DFT results

the reaction Ru(acac)2(CO)2* + O* → Ru(acac)(CO)2* + CH3C(O)2CHC(CH3)O* on Ru(0001) (acac: acetylacetonate) was studied in RPBE//rev-vdW-DF2 (remark: only an estimate, as no saddle converged), where its E_act vs. separately adsorbed reactants equals 0.81 eV. A Zn atom (bonded to 3 O at 1.86 to 1.95 Å; 3.1 Å from the defect's centre; 1.6 Å into the amorphous InGaZn4O7 from the interface) at an O vacancy with 2 N in place of 2 O beside it (charge +3; spin moment 1 μB; 1.3 Å into the amorphous Al2O3 from the interface) in a stack of a-Al₂O₃/a-InGaZn₄O₇ stack was studied in PBEsol ΔSCF on HSE06 geometries (remark: atoms' shifts narrowly missed their lab check; one small model of the interface; the mean of any spin-split line; includes a wider rearrangement of the stack; atoms move off their sites), where its ΔBE (Zn 2p, same atom, with defect minus without) equals 0.90 eV. Within r2SCAN+rVV10 on rescaled r2SCAN geometries, interstitial Cl diffusion in scandium trialuminide (Pm3̄m, No. 221) (remark: not checked against measurements) is found to have a migration energy for three-dimensional diffusion excluding zero-point energy of 0.50 eV and an energy barrier to diffusion in 3D with zero-point vibrational energy from r2SCAN of 0.51 eV. Within PBEsol on HSE06 geometries, the model's 2 O atoms bonded to one Hf and one Si in the amorphous SiO2 on the channel's lower face in a stack of La-doped HfO₂/SiO₂ gate stack on Si(001) (remark: atoms' shifts narrowly missed their lab check; one small model of the interface; includes this model's interface dipole) is found to have a site-averaged O 1s core-level binding-energy shift (initial-state approximation, referenced to the mean inside the amorphous SiO₂ layer on the upper face of the channel) of -0.81 eV, a min. initial-state O 1s CLS w.r.t. the average BE within a-SiO₂ on the upper channel face of -1.08 eV and a max. initial-state O 1s BE shift vs. the mean line inside a-SiO₂ on the channel's top face of -0.55 eV. gas-phase negative ion formation via e⁻ + HCS → CH + S⁻ was studied in B2GP-PLYP-D3(BJ)//ωB97X-D3(BJ) (remark: not checked against measurements), where its thermochemical threshold Eth(0 K) equals 3.98 eV. Within spin-polarized r2SCAN+rVV10 on geometries relaxed without spin, an MFM capacitor of tetragonal (P4mm) PbTiO₃ (001) with its TiN(001) top and bottom electrodes shorted (17 cation planes thick, ending in PbO, rock-salt TiN strained to fit the film, abrupt single-domain model) (remark: the same calculation in r2SCAN+rVV10 missed its lab check; the electrode is strained by up to 8.1%; carriers spilled into the film in r2SCAN+rVV10, so barriers and fields reflect a pinned band edge, not the interface; includes any change in the interface's bonding) is found to have a ferroelectric modulation of the electron barrier height (polarisation away from minus towards the electrode) of -0.06 eV. Within rev-vdW-DF2, an ordered monolayer of the alkene C14H25F3 (Si-H* + R-CH=CH2 → Si-CH2CH2R*, R = 12,12,12-trifluorododecyl) on Si(111), with one H on each top Si atom (3.13 molecules per nm², 2 per cell) is found to have a number of gauche defects in the tails of 0 per cell, a mean count of surface attachment bonds of 1 per molecule and a mean bonding distance between carbon in the molecule and silicon in the surface of 1.92 angstrom. The reaction [C4H10O3Si]H* + RuO4 → [C4H10O3Si]ORuO2(OH)* at a full inhibitor layer of butyltrihydroxysilane (bound by Si(nBu)(OH)3 → SiC4H11O3* + H*; 2.8 per nm²) on methylated a-SiO₂ representing SiOCH, with surface densities of 2.8 nm⁻² for Si-CH₃ and 1.4 nm⁻² for OH (in-plane cell area 1.45 nm²) was studied in r2SCAN+rVV10 (remark: not checked against measurements; one patch of a glass that a learned potential made; the slab may have a lower form), where its E(adsorbed products) − E(separated reactants) equals -1.06 eV. Within r2SCAN+rVV10, Sr(C5Me5)2 adsorbed on hydroxylated α-Al2O3(0001), with 15.3 bridging OH per nm² (molecular adsorbate, areal density 0.73 nm⁻²) (remark: not checked against measurements) is found to have an adsorption energy E_ads (negative = exothermic) of -1.19 eV. Within PBEsol on rescaled r2SCAN geometries, an isolated 0.79 nm thick (101) slab of titanium trialuminide (I4/mmm, No. 139) (D022 structure, 9 atomic layers, both faces Al-terminated and cut 0.87 Å above the next Al layer) (remark: this method missed its lab check on elements' work functions) is found to have a Φ of 4.03 eV. gaseous TiCpCl3 (at 10 Pa with 100 Pa N₂ as the bath gas) was studied in unimolecular rate theory on CCSD(T)//PBE0-D3(BJ) (remark: the same calculation in ωB97M-V missed its lab check on main-group rates), where its decadic logarithm of the maximum total rate coefficient for single-step unimolecular decomposition in s⁻¹ at 100 °C equals -26.4, its decadic logarithm of the maximum total rate coefficient for single-step unimolecular decomposition in s⁻¹ at 200 °C equals -16.8, its decadic logarithm of the maximum total rate coefficient for single-step unimolecular decomposition in s⁻¹ at 300 °C equals -10.5, its decadic logarithm of the maximum total rate coefficient for single-step unimolecular decomposition in s⁻¹ at 400 °C equals -6.1 and its lower-limit temperature for total one-step unimolecular decomposition at 0.01 s⁻¹ equals 530 °C. Within HSE06 on r2SCAN+rVV10 geometries, scandium-doped wurtzite GaN (16.7% of cation sites) ((0001) epitaxial film, biaxial strain of +2%, alloy modelled by one Ga₄₀Sc₈N₄₈ SQS, spatially uniform P reversal passing through hexagonal BN-like layers) is found to have a theoretical band gap Eg (at the transition state) of 2.96 eV. The band of the Hf-O stretch of OH bonded to Hf (one mode per cell) at the reacting site before the step O-H* + WF6 → O-WF5* + HF on OH-covered monoclinic HfO₂(1̄11) (2.3 terminal OH nm⁻², 2.3 bridging OH nm⁻²) (1.3 nm² per periodic cell) was studied in PBEsol, where its avg. bond length (stretching bonds) equals 2.049 angstrom. Ir(CH3C(O)CC(CH3)O)(acac)2 adsorbed on Ir(111) precovered with 23.6 B per nm² (1.61 nm² cell, acac: acetylacetonate) was studied in rev-vdW-DF2 (remark: the surface itself rearranges; the layer rearranges into a higher form than its reference, and a lower one may exist; the search may have missed a lower arrangement of the layer), where its shortest Ir–B bond length between adsorbate and surface equals 2.03 angstrom, its shortest O–B bond length between adsorbate and surface equals 1.43 angstrom, its shortest C–B bond length between adsorbate and surface equals 1.59 angstrom, its d_max(C-C) within the adsorbate equals 1.53 angstrom, its largest C-O bond length inside the adsorbate equals 1.51 angstrom and its largest Ir-O bond length inside the adsorbate equals 2.29 angstrom. Within r2SCAN, carbon (Fd3̄m, No. 227) (constant hydrostatic P = 8 GPa, tension ∥ [111], other σij relaxed, σ and ε referenced to the state under P alone) is found to have a relative change in volume ΔV/V0 under 1% tensile strain of 0.9 %, a relative change in volume ΔV/V0 under 2.5% tensile strain of 2.3 %, a relative change in volume ΔV/V0 under 5% tensile strain of 4.5 %, a relative change in volume ΔV/V0 under 7.5% tensile strain of 6.8 %, a relative change in volume ΔV/V0 under 10% tensile strain of 9.1 % and a relative change in volume ΔV/V0 under 12.5% tensile strain of 11.4 %. the aqueous cleavage of the Si-C bond of Si(OH)2F-CH3 (a cluster model of a low-k organosilicate) by acid hydrolysis with H3O⁺ (3 further explicit waters, etchant at 1 mol/L, associative path) was studied in LC-ωPBE-D3(BJ)/SMD//B3LYP-D4 (remark: this method missed its lab check; the change with temperature is unreliable; probably too high, as the hydronium must stay beside the bond), where its lg(k/s⁻¹) per bond from Eyring theory at 80 °C and c(etchant) = 1 mol/L equals -17.4 and its lg(k/s⁻¹) per bond from Eyring theory at 160 °C and c(etchant) = 1 mol/L equals -13.7. CaAu₂Ge₂ (I4/mmm, No. 139) (r2SCAN-optimized geometry) was studied in LAK + Boltzmann transport with a constant mean free path (remark: not checked against measurements), where its transverse orbital magnetoresistance Δρ/ρ at Bλ = 100 T nm (averaged over three axes) equals 0.84 %, its transverse orbital magnetoresistance Δρ/ρ at Bλ = 1000 T nm (averaged over three axes) equals 25 %, its orbital Δρ/ρ (B ∥ I, three-axis average, Bℓ = 100 T nm) equals 0.25 % and its orbital Δρ/ρ (B ∥ I, three-axis average, Bℓ = 1000 T nm) equals 8.2 %. an isolated Al⁰–Ar⁰ atom pair (lowest-energy state found, with respect to the isolated atoms) was studied in scalar-relativistic PBE0 (remark: not checked against measurements), where its E_int at R = 2.6 Å equals 0.291 eV, its E_int at R = 2.8 Å equals 0.143 eV, its E_int at R = 3 Å equals 0.063 eV and its E_int at R = 3.25 Å equals 0.015 eV. An O atom (bonded to 1 In, 2 Ga and 1 Zn; 3.43 Å from the defect) at interstitial H (charge -1; as H on metal; nearest metals Zn at 1.7 Å, Zn at 1.8 Å, In at 2.4 Å, In at 3.2 Å and Ga at 3.2 Å) in a-In–Ga–Zn–O with cation ratio In:Ga:Zn = 4:2:3 was studied in HSE06 on r2SCAN geometries (remark: such values missed their lab check; a learned potential made the glass; usually not the lowest form at this charge; includes a lasting rearrangement of the glass), where its electric quadrupole coupling constant C_Q of the O-17 nucleus equals 2.85 MHz. Within rev-vdW-DF2, AlH₃(N(CH₃)₃)* → AlH₂(N(CH₃)₃)* + H* on Mo(110) (remark: this method missed its lab check; it probably has a faster way to split) is found to have a forward activation barrier from the adsorbed reactant of 0.08 eV and a transition-state energy referenced to the vapour-phase reactant of -3.46 eV. the gas-phase dissociative electron attachment e⁻ + SeMe2 → SeMe + CH3⁻ was studied in PBE0-D3(BJ)//ωB97X-D3(BJ) (remark: not checked against measurements), where its thermochemical threshold Eth(0 K) equals 2.67 eV. Within r2SCAN, the F dopant at the O site of amorphous Ga-Zn-O with cation ratio Ga:Zn = 1:2 (O site whose first shell was Zn at 1.96, 1.97, 1.99 and 2.00 Å, electron chemical potential at the CBM, atomic chemical potentials set by ½F₂ and ½O₂) (remark: a learned potential made the glass; not checked against measurements; one site in one model) is found to have an energy required to form the defect in charge state +1 of -0.70 eV and an energy required to form the defect in charge state -1 of 0.57 eV. an interstitial O2 molecule in amorphous In-Zn oxide (In:Zn = 5:1) (at a site beside a void where it rests at charge 0 as a triplet O2 molecule, with O bonded to In at 2.37 Å, In at 2.44 Å, and O bonded to no metal) was studied in r2SCAN (remark: a learned potential made the glass; not checked against measurements, and a related check on crystals missed; one site in one model; in a larger cell the conduction band may take its electrons; includes a lasting rearrangement of the glass), where its (0/-1) charge transition level below the CBM equals 0.05 eV and its (-1/-2) charge transition level below the CBM equals -0.21 eV. Within scalar-relativistic Hartree-Fock, an isolated pair of neutral Be and Ti atoms (lowest electronic state found, relative to the separate atoms) (remark: not checked against measurements) is found to have an E_int at R = 0.3 Å of 881.2 eV, an E_int at R = 0.35 Å of 607.3 eV, an E_int at R = 0.4 Å of 434.2 eV, an E_int at R = 0.45 Å of 321.3 eV, an E_int at R = 0.5 Å of 245.0 eV and an E_int at R = 0.6 Å of 150.5 eV.